First-principles data

SnSTe in F-43m, #216 by GGA-PBE → mean atomic volume 30 Å3/atom
elemental silver, (0001) film, ≈14-Å-thick layer by PW91 → vacuum work function 4.5 eV
Ti₂OS₂(11-20) slab in P-6m2, #187, slab thickness = 10.0 Å by GGA-PBE → vacuum work function 4.3 eV
Fe₄Cr(100) slab in C2/m, #12, slab thickness = 5.7 Å by GGA-PBE (remark: doubtful: it includes the strain energy of another functional's geometry) → surface energy per unit area 2.9 J/m^2
ordered Ge₀.₄Si₀.₆ in C2/m, #12, antimony-for-germanium substitution (next to 3 Ge and 1 Si), on 1 of 12 sublattice sites by r²SCAN → lattice parameter a 6.807 Å, cell length b 3.920 Å, cell parameter along the c axis 16.18 Å, ⟨d⟩ from the doped site to its 4 NNs 2.601 Å, volumetric strain based on volume per atom 1.466 %
AuK₅As₂ in P6₃/mmc, #194, selenium-for-arsenic substitution, on 1 of 8 sublattice sites by RPBE (remark: doubtful) → net μ_spin per cell 0.280 μ_B, largest local magnetic moment (spin contribution) 0.078 μ_B
Co₂Fe₃(0001) slab in R-3m, #166, slab thickness = 4.1 Å by GGA-PBE → magnetic moment per atom 2.4 Bohr magnetons per atom
ScInN2 in R-3m by r²SCAN → calculated minimum vertical band gap 3.015 eV
GaInS₃ in R32, #155 by GGA-PBE → shear modulus (VRH average) 25.55 GPa, Young's modulus E in the Hill approximation 69.20 GPa, elastic stiffness c11 126.6 GPa, elastic stiffness c12 72.61 GPa, elastic stiffness c13 48.36 GPa
L12 PdFe₃(111) slab in Pm-3m, #221, slab thickness = 8.6 Å by EAM (force field) → surface energy per unit area 1.4 J/m^2
Co₃TiN in Pm-3m, #221 by WC → magnetic moment per atom 0.5 Bohr magnetons per atom
lithium antimonide in Pm-3m, #221, neutral missing lithium atom (site 2 of 2), supercell size: 32 atoms by r²SCAN → average outward relaxation of the first-neighbor shell around the defect -0.025 Å, maximum host-atom displacement Δr_max 0.199 Å
güggenite (Cu₂MgO₃), (100) facet, slab thickness = 4.0 Å by LDA → ionization potential 5.6 eV
ordered Ge₀.₅Si₀.₅O₂(100) slab in Pmn2₁, #31, slab thickness = 5.6 Å by HSE06@PBE → calculated band gap E_g 4.8 eV
CuLiClBr(11-20) slab in P3m1, #156, slab thickness = 3.9 Å by GGA-PBEsol → mean nearest-neighbor separation 2.265 Å, separation of the film's two opposite outermost atomic planes 2.450 Å, shortest interatomic contact 2.205 Å
tetragonal tungsten disilicide in I4/mmm, #139, neutral nitrogen in an interstitial position, biaxially strained by -1.2% in the (001) plane, supercell of 27 atoms, tungsten-rich by GGA-PBEsol → formation energy 2.9 eV
antimony(III) selenide in Pnma, #62, sheet, 2-layer stack by vdW-DF-cx → electron affinity χ 4.4 eV; vs experiment: Sb2Se3 (Pnma): electron affinity = 4.15 eV
indium(III) phosphide, (110) film, ≈8-Å-thick layer by PW91 → electron affinity χ 4.1 eV
ordered Ge₀.₇₅Si₀.₂₅ in P3m1, #156, neutral missing germanium atom (site 3 of 6), supercell size: 32 atoms by GGA-PBE → average outward relaxation of the first-neighbor shell around the defect -0.199 Å, maximum host-atom displacement Δr_max 0.456 Å
TaTiSi₄ in C2, #5, tin-for-silicon substitution (site 1 of 4), on 1 of 20 sublattice sites by PW91 → D(E) averaged from about 0.4 eV below to about 0.4 eV above E_F 0.411 states/eV per atom
B2 CoFe in Pm-3m by GGA-PBEsol → magnetic moment per atom 2.3 Bohr magnetons per atom; vs experiment: saturation moment per atom = 2.5 μB (ordered CsCl type, 298 K, atomically ordered, approximate value)
CrB-type calcium monosilicide(001) slab, slab thickness = 11.7 Å by optB88-vdW (remark: doubtful: it includes the strain energy of another functional's geometry) → surface energy per unit area 0.9 J/m^2
Ce in Fm-3m by GGA-PBEsol → D(E) averaged from about 0.4 eV below to about 0.4 eV above E_F 2.607 states/eV per atom
Au4In3Sn in Pmm2, Ag substituting for Au (next to 2 Au, 3 In and 4 Sn), 25% Ag by revPBE → D(E) averaged from about 0.4 eV below to about 0.4 eV above E_F 0.355 states/eV per atom